Task: estimate the DFT (r2SCAN) result for intermetallic TiTaW in #156.
Answer: B_0 201 GPa

Task: estimate the DFT (r2SCAN) result for La4CuGe3 (lanthanum copper germanide) in #25.
Answer: cell volume per atom 26.9 Å3/atom

Q: What does r²SCAN shifted to the HSE06 gap give for intermetallic Ti2Ni2GaBi in #122?
A: The refractive index for 589 nm light polarised normal to the c axis is 4.73 and the refractive index n_c at 589 nm is 4.03.

Q: What does r²SCAN+rVV10 give for Rb2Ac2PaS6 (rubidium actinium protactinium sulfide) in #12?
A: The absolute value of the spin moment μ_S at the Pa site (SOC included) is 0.83 μ_B and the net spin magnetic moment including spin–orbit interaction is 0.93 μB per formula unit.

Q: What does r²SCAN+rVV10 shifted to the HSE06 gap give for Gd2O2ICl in #99?
A: The zero-frequency electronic refractive index is 2.06, the ε_inf is 4.25, the refractive index at 589 nm is 2.10, the birefringence in the long-wavelength limit is 0.070, the Δn at 589 nm is 0.074 and the ν_d is 35.

Q: What does r²SCAN + spin-orbit coupling give for BaTa2F12 (barium tantalum fluoride) in #1?
A: The valence-band spin splitting is 4 meV, the SOC-induced conduction-band spin splitting is 19 meV and the conduction-band spin-splitting coefficient α is 0.08 eV Å.

Q: What does DFT (r2SCAN) give for Pt5AlSb (platinum aluminum antimonide) in #123?
A: The average interband ε₂ between 800 and 2500 nm is 47.

Q: What does DFT (r2SCAN) give for intermetallic YMg3Ag2 in #191?
A: The interband contribution to ε_2 at 0.5 eV is 142, the interband contribution to ε_2 at 0.75 eV is 48, the interband contribution to ε_2 at 1 eV is 29, the interband contribution to ε_2 at 1.25 eV is 18, the interband contribution to ε_2 at 1.5 eV is 14 and the interband contribution to ε_2 at 2 eV is 13.

Q: What does r²SCAN shifted to the HSE06 gap give for KTlHfF6 (potassium thallium hafnium fluoride) in #163?
A: The refractive index for 589 nm light polarised normal to the c axis is 1.54 and the refractive index n_c at 589 nm is 1.53.

Q: What does DFT (r2SCAN) give for Ca2GeSi in #38?
A: The average Bader charge of Ca is 1.34 e, the average Bader charge of Ge is -1.42 e and the average Bader charge of Si is -1.26 e.

Q: What does DFT (r2SCAN) give for Y2Pt3Si5 (yttrium platinum silicide) in #72?
A: The bare Drude plasma energy is 2.95 eV, the minimum unscreened plasma energy over polarizations is 2.12 eV, the lowest bulk plasmon energy is 17.94 eV, the fraction of incident sunlight absorbed by an opaque specimen is 48 %, the daylight transmission at 10 nm thickness is 27 % and the hyperbolic spectral bandwidth Δ(ħω) is 0.00 eV.

Q: What does r²SCAN+rVV10 give for C15H9N in #43?
A: The Pugh's ductility index (B/G) is 2.28, the v_l is 4.27 km s⁻¹, the transverse sound velocity is 2.25 km s⁻¹, the mean sound speed is 2.51 km s⁻¹, the T_Debye is 347 K and the κ_min is 1.0 W m-1 K-1.

Q: What does r²SCAN+rVV10 give for SrCaZnSb2 (strontium calcium zinc antimonide) in #36?
A: The effective mass of electrons along the crystallographic a axis is 0.13 m_0, the m_e*[001] is 0.67 m_0 and the electron effective mass along [010] is 0.91 m_0.

Q: What does hybrid DFT (HSE06) give for Rb3MoH7 in Fmm2?
A: The calculated lowest direct bandgap is 3.24 eV.

Task: estimate the DFT (r2SCAN) result for ScVSi (scandium vanadium silicide) in #129.
Answer: reflectivity at 450 nm 56 %, reflectivity at 550 nm 52 %, reflectivity at 633 nm 52 % and reflectivity at 650 nm 52 %

Q: What does DFT (r2SCAN) give for Ba2Zn4Ge3Bi in #115?
A: The elastic constant C11 is 84.6 GPa, the elastic constant C12 is 47.3 GPa, the elastic constant C13 is 35.7 GPa, the elastic constant C33 is 99.6 GPa, the elastic constant C44 is 34.9 GPa and the elastic constant C66 is 33.8 GPa.

In the lab, ZnGa2O4 (Fd-3m) shows a bulk modulus of 233 GPa (spinel).
Task: estimate the DFT (r2SCAN) result for spinel zinc gallate.
Answer: B_0 198 GPa

Task: estimate the DFT (r2SCAN) result for Hf6RuTe2 (hafnium ruthenium telluride) in #189.
Answer: DOS at E_F with SOC 0.51 per eV per atom

Q: What does r²SCAN+rVV10 give for Rb2Cd2PuTe4 (rubidium cadmium plutonium telluride) in #12?
A: The nearest-neighbour Cd–Te distance is 2.80 angstrom, the nearest-neighbour Pu–Te distance is 3.22 angstrom and the nearest-neighbour Rb–Te distance is 3.74 angstrom.

Task: estimate the DFT (r2SCAN) result for Ca2CuGa6 in P-3m1.
Answer: interband contribution to ε_2 at 3 eV 13 and interband contribution to ε_2 at 5 eV 5.3

Q: What does hybrid DFT (HSE06) give for Rb2NpPuS4 (rubidium neptunium plutonium sulfide) in #10?
A: The calculated lowest direct bandgap is 1.46 eV.

Q: What does r²SCAN+rVV10 give for BiGaAlSe4 (bismuth gallium aluminum selenide) in #126?
A: The number of electrons in occupied 6s states per Bi atom is 2.0, the Bi 6s-band center vs. VBM (occupied states) is -9.74 eV, the number of electrons in occupied 6p states per Bi atom is 2.5, the Bi 6p-band center vs. VBM (occupied states) is -2.31 eV, the number of electrons in occupied 4s states per Ga atom is 1.0 and the Ga 4s-band center vs. VBM (occupied states) is -6.74 eV.

Q: What does r²SCAN+U give for Ba2CeNbO6 (barium cerium niobate) in #87?
A: The magnetisation μ_0M is 0.073 T.

Task: estimate the r²SCAN+U result for K3MgTi7O16 (potassium magnesium titanium oxide) in #1.
Answer: formation enthalpy -3.11 eV/atom